{"compound": "CO adsorbed on amorphous HfO2 with 6.7 F per nm²", "system": "coverage 0.84 per nm², intact", "method": "r2SCAN+rVV10", "remark": "one small patch, and a learned potential made the glass; the surface is metastable, as it has a lower form", "shortest bond from adsorbate C to surface Hf [Å]": 2.54, "largest change in C-O bond length on adsorption [Å]": -0.007}